DFT results

At the RPBE on r2SCAN geometries level, Y-for-Ti substitution in amorphous Ti35Al15N50 (arithmetic mean over sites) (remark: not checked against measurements; a learned potential made the glass) shows a substitution energy (against bulk Y and bulk Ti) of 0.07 eV.
At the BEEF-vdW on rescaled rev-vdW-DF2 geometries level, one titanium atom incorporated on the nickel sublattice of NiAl at 1.4 Å below the aluminum-terminated (100) face (remark: the same calculation in rev-vdW-DF2 missed its lab check on pure metals; the clean slab may be magnetic; metastable, as a structure with a displaced host atom lies lower) shows a substitution energy (Ti taken from solid Ti, Ni returned to ferromagnetic solid Ni) of 1.18 eV.
At the r2SCAN+rVV10 on rescaled rev-vdW-DF2 geometries level, the RuAl(110) slab with one Hf atom substituted at the Al site 2.1 Å below its Al/Ru-terminated surface (remark: the same calculation in rev-vdW-DF2 missed its lab check on pure metals; the slab may have a lower magnetic state) shows a substitution energy (Hf taken from solid Hf, Al returned to solid Al) of -0.50 eV and a segregation energy (from the like site 4.2 Å deep, negative if this site is favored) of -0.09 eV.
At the BEEF-vdW on rescaled rev-vdW-DF2 geometries level, substitutional Ge on the Ti site 1.3 Å below the Si-terminated C49-TiSi2(021) surface (axes a < c < b, Ge shifts off its nominal site) (remark: the same calculation in rev-vdW-DF2 missed its lab check on pure metals; the real surface would probably be partly covered by its own adatoms; a host atom moved far off its site) shows a substitution energy (Ge taken from solid Ge, Ti returned to solid Ti) of 2.59 eV.